DFT results

We ran RPBE on HfTiSi4 in Amm2 and found that its DOS near E_F (about ±0.2 eV) is 0.238 states/eV per atom.
We ran PBE on a (10-10) film of RuAl2 (about 15 Å thick ({211} on the underlying cubic axes), with Ge for the outermost Al) and found that its DOS near E_F (about ±0.2 eV) is 0.599 states/eV per atom.
When the (11-20) facet of LaCoO3 in R-3c (10.8 Å thick film) is calculated with PBEsol (remark: doubtful), the DOS near E_F (about ±0.2 eV) is 0.636 states/eV per atom.
We ran PBEsol on AgSe in F-43m and found that its DOS near E_F (about ±0.2 eV) is 0.852 states/eV per atom and its mean Fermi velocity ⟨v_F⟩ is 5.253 10⁵ m/s.
We ran r²SCAN on a 2D form of 1T-TaS2 (1L) and found that its DOS near E_F (about ±0.2 eV) is 0.467 states/eV per atom.
We ran optB86b-vdW on the (010) surface of W2Si3Ge in Amm2 (9.1 Å film) (remark: doubtful) and found that its DOS near E_F (about ±0.2 eV) is 0.494 states/eV per atom.
When a (110) slab of CuSe (around 8 angstroms thick, outermost selenium swapped out for tellurium) is calculated with LDA, the DOS near E_F (about ±0.2 eV) is 0.898 states/eV per atom.
We ran rev-vdW-DF2 on the (100) facet of MoPt2-type VNi2 (6.2 Å thick film) and found that its DOS near E_F (about ±0.2 eV) is 1.215 states/eV per atom.